Simulation summary

Crystal & Space group & Case & Theory & Remark & Result \\
\hline
thorium iridium silicide ThIrSi$_{3}$ & #107 & Ga$_{\mathrm{Si}}$ center (5-fold site), with 16.7% gallium and -2% equibiaxial strain parallel to (001) in the ordered crystal's frame & r²SCAN & - & density of states within about 0.4 eV of the Fermi level 0.358 states/eV per atom \\
Sr$_{8}$Te$_{3}$Se$_{3}$ & #12 & - & vdW-DF-cx & - & density of states within about 0.4 eV of the Fermi level 0.267 states/eV per atom \\
inverse spinel Co$_{2}$NiO$_{4}$ & #74 & - & GGA-PBEsol & doubtful & density of states within about 0.4 eV of the Fermi level 0.494 states/eV per atom; spin polarisation near the Fermi level -63.64 %; largest spin moment on one atom 2.222 μB \\
La-Pt-Ni compound LaPt$_{4}$Ni & #162 & - & r²SCAN-L & - & density of states within about 0.4 eV of the Fermi level 0.748 states/eV per atom \\